Computed values

When the recoil ejection of HfBr from the surface of hydroxylated monoclinic HfO2(001), with 7.6 bridging OH per nm², then modified (OH replaced by Br: 5.7 per nm²) (HfBr with its bridging ligands kicked collectively along the outward normal, 4 Hf–O + 1 Hf–Br + 1 Br–Hf bonds to the surface, Hf depth 2.67 Å below the top atom, cell area 1.06 nm², 0 K) is calculated with PBEsol on r2SCAN geometries (remark: not checked against measurements), the frozen-atom removal energy (to take neutral HfBr far away with every atom frozen) is 18.66 eV.

When a slab of Pca2_1 Hf0.5Zr0.5O2(111) in contact on both sides with the (111) surface of short-circuited iridium electrodes (6 cation planes thick, ordered alloy, fcc Ir strained to fit the film, abrupt single-domain model, polarization counted from cubic fluorite, with 1/2 N added for each outermost cation at its top interface, polarized toward the top interface) is calculated with PBEsol on r2SCAN+rVV10 geometries (remark: the same calculation in HSE06 missed its lab check), the electron barrier (interface that the polarization points away from) is 1.85 eV, the electron barrier (interface that the polarization points toward) is 1.99 eV, the hole barrier (interface that the polarization points away from) is 2.18 eV and the hole barrier (interface that the polarization points toward) is 2.04 eV.

We ran r2SCAN meta-GGA on an O atom (bonded to 3 Ga; 2.58 Å from the defect) at an O vacancy holding one H (charge +1; as H on metal; the missing O was bonded to 4 Ga; nearest metals Ga at 1.9 Å, Ga at 2.1 Å, Ga at 2.5 Å, Ga at 2.7 Å and Ga at 3.0 Å) in indium gallium oxide (amorphous, 1 In per 5 Ga) (remark: such values missed their lab check; a learned potential made the glass; the structure isn't a minimum in HSE06; includes a lasting rearrangement of the glass) and found that its quadrupole coupling C_Q of ¹⁷O is 6.09 MHz and its field-gradient asymmetry η is 0.20.

We ran r2SCAN+rVV10 on r2SCAN geometries on the recoil ejection of SiO2 from the surface of Si0.5Ge0.5(100)-(2×1), with one H on each dimer atom, then modified (added O: 1.6 per nm²) (kick along the outward normal to the group SiO2 as a whole with ligands that it shared with its neighbours, which has 1 Si-Si, 1 Si-Ge and 2 O-Si bonds to the surface and whose Si lies 2.70 Å below the highest atom, 1.22 nm² cell at 0 K) (remark: not checked against measurements) and found that its frozen-atom removal energy (to take neutral SiO2 far away with every atom frozen) is 11.88 eV.

When an O atom (bonded to 3 Ga; 3.78 Å from the defect) at interstitial H (charge +1; as a hydroxyl; nearest metals Ga at 2.4 Å, Ga at 2.5 Å, In at 3.0 Å, Ga at 3.2 Å and Ga at 3.3 Å) in indium gallium oxide (amorphous, 1 In per 2 Ga) is calculated with LAK on r2SCAN geometries (remark: such values missed their lab check; a learned potential made the glass; includes a lasting rearrangement of the glass), the quadrupole coupling C_Q of ¹⁷O is 4.02 MHz.

We ran r2SCAN meta-GGA on an O atom (bonded to 1 In and 3 Zn; 2.49 Å from the defect) at interstitial H (charge +1; as a hydroxyl; nearest metals Zn at 2.4 Å, In at 2.5 Å, Zn at 2.5 Å, Ga at 2.6 Å and Zn at 2.7 Å) in amorphous In-Ga-Zn oxide (In:Ga:Zn = 3:2:1) (remark: not checked against measurements; a learned potential made the glass; without the cell's charged background, about 0.2 eV higher per unit of positive charge; with the core hole its sign may differ) and found that its initial-state O 1s binding-energy shift (relative to its element's mean in the defect-free film) is 0.31 eV and its initial-state O 1s binding-energy shift (relative to the same atom without the defect) is 0.15 eV.

We ran harmonic transition-state theory on r2SCAN+rVV10//rev-vdW-DF2 on the reaction AlH(CH3)2* → AlH(CH3)* + CH3* on Al/Sc-terminated Al3Sc(111) precovered with 8.6 Br per nm² (1.16 nm² cell) (remark: the same calculation in rev-vdW-DF2 missed its lab check on clean surfaces' barriers; no saddle, and the path may rise further) and found that its log10 of the forward rate constant in s⁻¹ (200 °C) is -1.7, its log10 of the forward rate constant in s⁻¹ (300 °C) is 1.3, its log10 of the forward rate constant in s⁻¹ (400 °C) is 3.3 and its log10 of the reaction probability per collision from the gas (300 °C, if the layer doesn't block it) is -8.9.

When the gas-phase dissociation ZnEt2(AsH3) → ZnEt2 + AsH3 is calculated with CCSD(T)//ωB97X-D3(BJ) (remark: not checked against measurements), the bond dissociation energy at 0 K is 0.09 eV.

When Bi incorporated on the Te sublattice (BiTe) in rhombohedral antimony tritelluride (6c Wyckoff site, 3 Sb neighbors, mean distance 3.00 Å) is calculated with r2SCAN+rVV10 with HSE06 band edges (remark: this method missed its lab check), the highest stable charge is 0.00 e and the lowest stable charge is -1 e.

We ran r2SCAN meta-GGA on an O atom (bonded to 2 In and 2 Zn; 2.63 Å from the defect) at an O vacancy holding two H (charge +2; as one H on metal and a hydroxyl; the missing O was bonded to 2 In and 2 Zn; nearest metals In at 2.1 Å, In at 2.1 Å, Zn at 2.2 Å, Zn at 2.5 Å and Ga at 3.4 Å) in a-InGaZnO4 model prepared by cooling at 3 K/ps (remark: not checked against measurements; a learned potential made the glass; without the cell's charged background, about 0.2 eV higher per unit of positive charge; with the core hole its sign may differ) and found that its initial-state O 1s binding-energy shift (relative to its element's mean in the defect-free film) is 0.43 eV and its initial-state O 1s binding-energy shift (relative to the same atom without the defect) is 0.35 eV.

We ran harmonic transition-state theory on r2SCAN+rVV10//rev-vdW-DF2 on the reaction Ni(EtCp)2* → Ni(cyclo[C(CHCH3)CHCHCHCH])(EtCp)* + H* on Ni/Si-terminated NiSi(111) precovered with 2.6 N(CH3)2 per nm² (1.54 nm² cell) (remark: the same calculation in rev-vdW-DF2 missed its lab check on clean surfaces' barriers; any barrier to entering the layer is left out; may be too fast, as any rise to the separated fragments isn't counted) and found that its log10 of the reaction probability per collision from the gas (300 °C, if the layer doesn't block it) is -4.0.

When a 3-atom molybdenum nucleus on the clean α-MoO3(010) surface (lowest-lying isomer found, unreacted with the support) is calculated with DFT (PBEsol) (remark: the same calculation in r2SCAN+rVV10 missed its lab check; an atom lies within the surface; includes a change of depth between the clusters), the energy to detach one atom as an isolated adatom is 0.20 eV.

We ran PBEsol ΔSCF on HSE06 geometries on an N atom (bonded to 4 Ga at 1.94 to 1.99 Å; 3.1 Å from the defect's centre; 6.0 Å into the GaN from the interface at the N face (000-1) of GaN) at an N vacancy (charge 0; spin moment 1 μB; 6.0 Å into the GaN from the interface at the N face (000-1) of GaN) in a stack of GaN/Si3N4 heterostructure formed on the polar surfaces of GaN (remark: atoms' shifts narrowly missed their lab check; one small model of the interface) and found that its initial-state part of the N 1s shift (relative to the same atom without the defect) is 0.13 eV and its final-state (screening) part of the N 1s shift (relative to the same atom without the defect) is -0.14 eV.

We ran r2SCAN meta-GGA on germanium monotelluride (#160) (polar rhombohedral structure, in uniaxial strain normal to (10-10), lateral lattice held) (remark: not checked against measurements; the functionals may not fail in the same way) and found that its ideal strength in uniaxial strain (first peak of the true stress) is 1.98 GPa, its engineering tensile strain at the peak stress is 3.0 % and its ratio of the ideal strength to the longitudinal modulus is 0.025.

We ran PBEsol on r2SCAN geometries on silicon impurity atoms dissolved in molybdenum monocarbide (#187) (rich limits from the elemental reference phases or the onset of spontaneous vacancy formation, neglecting secondary compound phases) (remark: not checked against measurements) and found that its equilibrium activation energy of diffusion as an interstitial, from its most stable site (Mo-rich) is 3.91 eV and its equilibrium activation energy of diffusion as an interstitial, from its most stable site (C-rich) is 3.46 eV.

We ran PW6B95-D3(BJ)//ωB97X-D3(BJ) on the protonolysis reaction SiCl3F(g) + HF(g) → SiCl2F2(g) + HCl(g) and found that its reaction enthalpy at 298 K is -53.0 kJ/mol.

When a Nb atom (bonded to 5 F, and to Cu of the surface) of intact adsorbed NbF5 on adsorbate-free Cu(111) (adsorbed at an areal density of 1.14/nm²) is calculated with r2SCAN+rVV10, the shortest bond length Nb-F is 1.84 Å, the longest bond length Nb-F is 1.89 Å, the bond length Nb-Cu (to the surface) is 3.06 Å and the height above the adsorbate-free surface's top heavy atom is 2.8 Å.

When interstitial H in non-crystalline Ga-Sn oxide of metal ratio Ga:Sn = 1:1 (site-averaged) is calculated with HISS (remark: a learned potential made the glass; not checked against measurements; leaves out levels buried in the valence band, so may be too shallow; some of its traps are shallow in r2SCAN, and may ionise in a larger cell), the filled Kohn-Sham defect level relative to the conduction band minimum (charge -1, as a hydroxyl beside two trapped electrons) is -1.44 eV.

We ran LC-ωPBE-D3(BJ)/SMD//B3LYP-D4 on the aqueous cleavage of the Si-O bond of Si(OSiH3)2(OH)-OH (a cluster model of SiO2) by F⁻ with NH4⁺ (3 further explicit waters, etchant at 1 mol/L, its parts already together, associative path) (remark: this method missed its lab check; the change with temperature is unreliable) and found that its log10 of the Eyring rate per bond in s⁻¹ (80 °C, 1 mol/L of preassociated etchant) is 1.2.

When the Hf–S complex (HfAl–SN) in aluminium nitride (charge 0, spin 1, about C3v symmetry, nucleus: Al with 4 N at 1.84 to 1.91 Å, 3.2 Å from the atom with the most spin, mean of 6 alike) is calculated with PBEsol on HSE06 geometries, the net spin on the atom (in its Voronoi cell) is 0.033 electrons.

When the reaction Zr-O + NH3 → Zr-NH2 + H-O of one molecule with one Zr-O bond in amorphous Zr2Al2O7 network (single Zr–O bond (2.03 Å) chosen for low TS and product energies, attacked Zr with 7 O neighbours, leaving O with 1 Al and 2 Zr neighbours at angles of 104° and 129° to the bond) is calculated with r2SCAN+rVV10 (remark: barely checked against measurements; a learned potential made the glass; other bonds change too; probably about 0.2 eV too low, to judge by coupled cluster on molecules; the search is unsure in glasses with a metal; includes the molecule's move from another atom, where it may react more easily; the attacked bond doesn't fully break), the activation barrier (from the molecule's lowest state beside the bond) is 1.40 eV.

We ran r2SCAN+rVV10 on the reaction WF6 → WF5* + F* (dissociative adsorption) on adsorbate-free Pt(111) (cell cross-section 1.07 nm² parallel to the surface) (remark: its electronic state is in doubt) and found that its zero-point correction to the activation barrier (from the adsorbed state) is -0.02 eV, its zero-point correction to the transition-state energy (relative to the separated reactants) is -0.01 eV, its zero-point correction to the adsorption energy before reaction is 0.00 eV and its zero-point correction to the reaction energy (from the separated reactants to the product) is -0.02 eV.

When a top Sn atom (originally bonded to 6 F) carrying 3 tfac (the surface has 3 F fewer; tfac = trifluoroacetylacetonate) on SnF4(001) (1.65 nm² cell) is calculated with r2SCAN+rVV10 (remark: a state may be metastable; crowded by its periodic images), the Bader charge of the Sn atom is 2.70 e, the total Bader charge of the ligands is -1.69 e, the outward displacement of the Sn atom is 2.18 Å, the length of the Sn atom's shortest bond to the surface is 2.15 Å and the number of the Sn atom's remaining bonds to the surface is 2.

We ran optB88-vdW//rev-vdW-DF2 on the reaction Ru(Me-amd)2(CO)2* → Ru(Me-amd)2(CO)* + CO* on Al-terminated RuAl(100) precovered with 14.9 Al per nm² (1.61 nm² cell, Me-amd: N,N'-dimethylacetamidinate) (remark: the same calculation in rev-vdW-DF2 missed its lab check on clean surfaces' barriers; the saddle has no imaginary mode on a rigid slab; the surface itself rearranges; the layer is metastable; an earlier saddle may be higher) and found that its energy of the transition state relative to the gas-phase reactant is -1.82 eV.

We ran r2SCAN on r2SCAN+rVV10 geometries on reacted SiI4 (split into I2Si (on Ta) and 2 × I (on Ta)) on structurally distorted (100)-oriented cubic TaN with a bare surface (adsorbed at an areal density of 0.65/nm²) (remark: the thin slab distorts; the surface is metastable, as it has a lower form; other products may be lower) and found that its work function with the adsorbate is 4.49 eV.

We ran r2SCAN meta-GGA on an O atom (bonded to 2 Ga and 1 Zn; 3.18 Å from the defect) at interstitial H (charge -1; as a hydroxyl; nearest metals Ga at 2.4 Å, Zn at 2.5 Å, Ga at 2.7 Å, Zn at 2.8 Å and Ga at 2.9 Å) in amorphous Ga-Zn oxide (Ga:Zn = 2:1) (remark: not checked against measurements; a learned potential made the glass; metals trap two of the electrons; includes a lasting rearrangement of the glass; without the cell's charged background, about 0.2 eV higher per unit of positive charge; with the core hole its sign may differ) and found that its initial-state O 1s binding-energy shift (relative to its element's mean in the defect-free film) is -0.24 eV and its initial-state O 1s binding-energy shift (relative to the same atom without the defect) is -0.36 eV.

When an O vacancy near the interface of SiO2 on the polar faces of 4H-SiC (model 3) (5.2 Å into the amorphous SiO2 from interface 2, the C face, (000-1), of 4H-SiC against SiO2, at a site bonded to 2 Si) is calculated with HSE06 hybrid DFT (remark: one site in one model; this method missed its lab check), the isotropic Si-29 hyperfine coupling of the atom with the most spin (charge state +1) is -1205.4 MHz.

When the 12 O atoms (those within 4 Å of the defect) at an O vacancy (charge +2; the missing O was bonded to 1 In and 3 Zn; nearest metals Zn at 2.2 Å, Zn at 2.2 Å, Zn at 2.3 Å, In at 2.4 Å and Zn at 3.0 Å) in amorphous In-Ga-Zn oxide (In:Ga:Zn = 1:3:6) is calculated with r2SCAN meta-GGA (remark: not checked against measurements; a learned potential made the glass; includes a lasting rearrangement of the glass; without the cell's charged background, about 0.2 eV higher per unit of positive charge), the mean initial-state O 1s binding-energy shift (relative to the same atoms without the defect) is 0.29 eV.

When an unsupported 6-cation-layer Hf0.5Zr0.5O2 (001) slab cleaved from the monoclinic P21/c phase (Hf and Zr in alternate planes, 2×1 cell, bare, doped with 1 Ce for Hf per 53 Å² cell, dopants in the outermost cation layer at the face with the lower vacuum level before doping) is calculated with r2SCAN+rVV10 (remark: not checked against measurements), the solution energy (taking up fluorite CeO2 and giving off monoclinic HfO2) is -0.368 eV per Ce and the change on doping in the vacuum-level step (face with the higher vacuum level before doping minus face with the lower vacuum level before doping) is 0.63 eV.

When the band of the C-H stretch of CH bonded to two C and Ru (the higher in wavenumber of 2 such; one mode per cell) at the reacting site after the step Ru(chd)(CO)3 → Ru(chd)(CO)2* + CO (chd = 1,3-cyclohexadiene) on α-cristobalite SiO2(101) surface with 4.9 single silanol groups per nm² (cell covering 1.6 square nanometres) is calculated with r2SCAN+rVV10 (remark: not checked against measurements; the product may have lower forms), the infrared intensity (per cell, field normal to the surface) is 3.4 km/mol.

We ran harmonic transition-state theory on optB88-vdW//rev-vdW-DF2 on the dissociation of adsorbed SiH3N(CH3)2 into adsorbed N(CH3)2 and SiH3 on Si-terminated NiSi2(111) with 8.7 preadsorbed Cl atoms per nm² (1.15 nm² of surface per periodic cell) (remark: the same calculation in rev-vdW-DF2 missed its lab check on clean surfaces' barriers; the surface itself rearranges; may be too fast, as any rise to the separated fragments isn't counted) and found that its log10 of the forward rate constant in s⁻¹ (200 °C) is -23.8, its log10 of the forward rate constant in s⁻¹ (300 °C) is -18.0, its log10 of the forward rate constant in s⁻¹ (400 °C) is -13.9 and its log10 of the reaction probability per collision from the gas (300 °C, if the layer doesn't block it) is -29.8.

We ran HSE06 on r2SCAN geometries on an H atom (neighbours Ga at 1.90 Å (which has 4 O), In at 1.95 Å (4 O), In at 2.43 Å (5 O); nearest O at 2.47 and 2.51 Å) at an O vacancy holding one H (charge +1; as H on metal; the missing O was bonded to 2 In and 1 Ga; nearest metals Ga at 2.0 Å, In at 2.1 Å, In at 2.2 Å, In at 3.4 Å and In at 3.6 Å) in indium gallium oxide (amorphous, 2 In per 1 Ga) (remark: such values missed their lab check, which had only other elements; a learned potential made the glass; includes a lasting rearrangement of the glass) and found that its quadrupole coupling C_Q of ²H is 0.030 MHz and its field-gradient asymmetry η is 0.85.